Computed values

ordered Al₀.₅Ga₀.₅N(112̄0) (P3m1), 7.9 Å thick layer by DFT-PBE => E_vac − E_CBM 3.49 eV
Fe₂CoCu(110) (Pmmm), 8.3 Å thick layer by revPBE (remark: doubtful: it includes the strain energy of another functional's geometry) => surface energy γ 1.79 J/m^2
Zn₆P₃IBr₂ (P31m) by DFT (r2SCAN) => ρ 4.303 g/cm^3, nearest-neighbor distance averaged over all atoms 2.375 Å, lattice parameter a 6.932 Å, unit-cell parameter c 7.159 Å, average distance from I to its 3 nearest neighbors 2.792 Å, average distance from Br to its 3 nearest neighbors 2.635 Å
ordered MgSn₀.₅Si₀.₅N₂ (I4̄), neutral Mg self-interstitial (Mgᵢ), 32 atoms/cell by DFT-PBEsol => displacement d_max of the most displaced host atom 0.521 Å
Mg2Zn3S5 (R3m), (11-20) surface, 3.9 Å film by DFT-PBEsol => calculated direct band gap 3.088 eV
CuPt-ordered In₀.₅Al₀.₅P(112̄0), 4.0 Å thick layer by HSE06@PBE => ionization potential 6.20 eV
In₅GaTe₂Se₄ (Cm), free-standing 2D crystal, 2-layer-thick film by HSE06@PBE => calculated band gap 1.34 eV
MgRh₆P₄ (P6̄m2), O substituting for P (O_{P}) (9-fold site), 1 out of 12 by DFT-PBE => mean density of states in a window of roughly ±0.4 eV centred on EF 0.404 states/eV per atom
TaReS₄ (Pm), free-standing 2D crystal, layer count 1 by DFT (LDA) => ionization potential 5.65 eV
CoAuGe₂(100) (Pmn2₁), 3.6 Å thick layer by MACE-MPA-0 (machine-learned potential) => surface energy γ 0.72 J/m^2
WMo (Cmmm), (010) surface, 6.7 Å film by DFT-PBE => nearest-neighbor distance averaged over all atoms 2.689 Å, height difference between the highest and lowest nuclei in the film 4.364 Å, shortest interatomic contact 2.667 Å
PbCdSeTe(112̄0) (R3m), 8.7 Å thick layer by WC => ionization potential 5.14 eV
AlBNSb (P6̄m2) by DFT (LDA) (remark: doubtful) => mean density of states in a window of roughly ±0.4 eV centred on EF 0.098 states/eV per atom
HfZrN (Pmn2₁), Nb substituting for Zr (Nb_{Zr}), 1 out of 8 by DFT (LDA) => mean density of states in a window of roughly ±0.4 eV centred on EF 0.474 states/eV per atom
ordered Ga₀.₇₅Al₀.₂₅As (Amm2), neutral As self-interstitial (Asᵢ), 32 atoms per supercell, pure elements as reference by SevenNet-0 (machine-learned potential) => E_form 2.19 eV
RhPd2 (P-3m1), (0001) surface, 13.5 Å film by DFT-PBEsol => mean density of states in a window of roughly ±0.2 eV centred on EF 2.007 states/eV per atom